Calculated properties

formula; space group; system; method; remark; result
orthorhombic potassium (K); #63; axes a < b < c; PBEsol + Boltzmann transport with electron-phonon scattering; "the same calculation in r2SCAN missed its lab check on Hall coefficients for a constant mean free path; in the main functional it relaxed into a higher symmetry"; "low-field ordinary Hall constant at 295 K for a field applied along the a direction (positive if hole-like) -4.45 ×10⁻¹⁰ m³/C; low-field Hall coefficient R_0 for H ∥ b at T = 295 K -4.45 ×10⁻¹⁰ m³/C; ordinary weak-field Hall coefficient at 295 K with the field along the c axis (negative for electron-like carriers) -4.44 ×10⁻¹⁰ m³/C; orientation-averaged normal Hall coefficient at 295 K (low field, negative for n-type conduction) -4.45 ×10⁻¹⁰ m³/C; phonon-limited μ_H at 295 K (from directional averages) 84 cm²/(V s)"
Si₂Cl₆(ads) on TaSi₂(101̄2) with Si termination; -; -; detailed balance with unit sticking on rev-vdW-DF2; this method missed its lab check on binding energies; "log10(k_des/s⁻¹) at 200 °C 12.1; log10(k_des/s⁻¹) at 300 °C 12.9; log10(k_des/s⁻¹) at 400 °C 13.4"
the reaction Mo((CH3)3CNH)(NH2)* → Mo(NH2)* + (CH3)3CNH* on Mo/N-terminated β-Mo2N(001); -; -; RPBE//rev-vdW-DF2; the program warned about an electronic state; activation energy from the adsorbed reactant 1.24 eV
dicobalt hexacarbonyl tert-butylacetylene adsorbed on fluorinated monoclinic HfO2(-111), with 18.3 F per nm²; -; coverage 0.76 per nm², intact; r²SCAN+rVV10; "the surface is metastable, as it has a lower form; a bond of the surface opens"; "E_def(surface) 0.37 eV; adsorbate distortion energy 0.08 eV; interaction energy of the strained adsorbate and surface in the distortion/interaction analysis -1.42 eV; nonlocal correlation contribution to the adsorption energy (dispersion) -0.68 eV"
hexagonal RbAu₄In₆; #187; r2SCAN structure; HSE06; -; "product of bulk resistivity and electron mean free path for current along a, with constant mean free path 22.0 ×10⁻¹⁶ Ω m²; resistivity–mean free path product for transport along c, constant-λ approximation 12.5 ×10⁻¹⁶ Ω m²; product of bulk resistivity and electron mean free path ρ_0λ (constant λ, conductivity averaged over directions) 17.5 ×10⁻¹⁶ Ω m²"
bare Mo(110); -; "bis(cyclopentadienyl)dihydridomolybdenum adsorbed on a full inhibitor layer of acetylacetone (enol) (bound by Hacac → C5H7O2* + ½ H2; 3.3 per nm²), less one molecule per cell,, 1.54 nm² cell"; transition-state theory on rev-vdW-DF2//r²SCAN+rVV10; "not checked against measurements; with estimated vibrations"; "Arrhenius E_a for molecular desorption at 250 °C 0.58 eV; log10 of the rate constant for non-dissociative desorption in s⁻¹ at 150 °C 10.1; log10 of the rate constant for non-dissociative desorption in s⁻¹ at 250 °C 11.5; log10 of the rate constant for non-dissociative desorption in s⁻¹ at 350 °C 12.3"
hydrogenated amorphous silicon nitride (a-SiN:H, 20 at.% H, Si₄₄N₆₂H₂₆ supercell); -; one CH4 molecule, at one cell's lowest site, centred 2.72 Å from the nearest atom of the undisturbed glass, closest contact H to H 2.21 Å; rev-vdW-DF2 on r²SCAN+rVV10 geometries; "not checked against measurements; the glass is a bond-switching model"; incorporation energy relative to the isolated gas species (negative if bound) -0.45 eV
β-Ga2O3; C2/m; vacancy of O next to a vacancy of O, on the O site with 3 Ga neighbours at a mean 1.91 Å and the O site with 4 Ga neighbours at a mean 2.01 Å, net spin 1 μB at charge +3 and 0 μB at charge +2, in a metastable form at charge +2; DD-r²SCAN; "one charge is never the lowest (negative U); the pair isn't bound at some charges; such barriers missed their lab check, and real ones can be far lower"; "classical e⁻ capture barrier (CCD curve crossing, q_initial = +3) 1.02 eV; Marcus barrier height for electron trapping at the defect with charge +3 0.41 eV"
w-Al₀.₆₇Sc₀.₃₃N(0001) capacitor with MoO₂-terminated SrMoO₃(001) electrodes under short-circuit boundary conditions; -; 8 cation planes thick, ordered alloy with zigzag chains of the rarer cation, cubic perovskite SrMoO3 strained to fit the film, single domain, polarity named as it started, planes counted from the interface that the polarization points away from; r²SCAN+rVV10; "not checked against measurements; the film didn't stay uniform, so its phase and any polarization are only the starting ones; an electrode reconstructed; an interface reacted"; "average Bader charge of the cations in cation plane 7 2.22 e; average Bader charge of the cations in cation plane 8 2.20 e"
amorphous SiO₂ surface bearing 4.1 OH groups per nm²; -; "reaction O-H* + HfCp2Cl2 → O-Hf(C5H5)2Cl* + HCl (HfCp2Cl2 = dichlorobis(cyclopentadienyl)hafnium) at a full inhibitor layer of acetic acid (bound by AcOH + OH* → C2H3O2* + H2O; 3.4 per nm²), less one molecule per cell,, 1.45 nm² cell"; r²SCAN+rVV10; "not checked against measurements; one patch of a glass that a learned potential made; the slab has a lower form"; reaction energy from the separated reactants to the adsorbed products 0.09 eV
a-InGaZnO₄ (cooling rate 3 K/ps); -; "O atom (bonded to 2 In, 1 Ga and 1 Zn; to 1 In, 1 Ga and 1 Zn without the defect; 2.85 Å from the defect) at interstitial H (charge -1; as H on metal; nearest metals Zn at 1.6 Å, Zn at 1.8 Å, Ga at 3.0 Å, Zn at 3.4 Å and Zn at 3.4 Å)"; r²SCAN; "such values missed their lab check; a learned potential made the glass; usually not the lowest form at this charge; includes a lasting rearrangement of the glass"; "C_Q (e²qQ/h) of ¹⁷O 2.38 MHz; quadrupole asymmetry parameter η 0.26"
gaseous AlMe2F; -; name: fluorodimethylaluminium; B2GP-PLYP-D3(BJ)//ωB97X-D3(BJ); -; "first vertical ionization energy 10.25 eV; IP_ad 9.56 eV"
gaseous Ti(NH2)⁻; -; triplet, anion of: amidotitanium; ωB97X-D3(BJ); -; internuclear separation R(Ti–N) 1.988 Å
gaseous TiCp2(NEt2)2; -; -; PBE0-D3(BJ); -; "electric dipole moment 0.13 D; HOMO level -5.13 eV; theoretical E_gap (HOMO-LUMO) 4.05 eV; ZPE 1181.3 kJ mol⁻¹; standard-state entropy at 298 K 640 J/(mol K); harmonic wavenumber of the most intense infrared absorption 823 cm-1"
amorphous InGaZnO_x (In/Ga/Zn molar ratio 10/1/1); -; "In atom (neighbours O at 2.05, 2.09 and 2.09 Å; H at 1.85 and 2.01 Å; nearest metal In at 3.36 Å; 1.66 Å from the defect) at an O vacancy holding two H (charge 0; as two H on metals; the missing O was bonded to 3 In; nearest metals In at 1.7 Å, In at 2.3 Å, In at 2.3 Å, In at 3.1 Å and In at 3.6 Å)"; r²SCAN; "not checked against measurements; a learned potential made the glass; with the core hole its sign may differ"; "initial-state In 1s core-level shift (CLS) from the mean In binding energy in the defect-free film 0.50 eV; initial-state chemical shift of the In 1s XPS binding energy from the same atom's defect-free value 0.39 eV"
polar o-Hf₀.₅Zr₀.₅O₂ co-doped with cation-site Nb (6.25%) and anion-site N (3.12%); -; stress-free, one quasi-random Hf15Zr15Nb2O62N2 cell, uniform polarization reversal through the tetragonal structure; r²SCAN+rVV10; not checked against measurements; "barrier height for polarization switching 52.9 meV per formula unit; energy of the polarization-reversed state with respect to the starting state, for a fixed dopant arrangement -1.4 meV per formula unit; P_s along c (ΔP/2) 53.1 μC/cm²"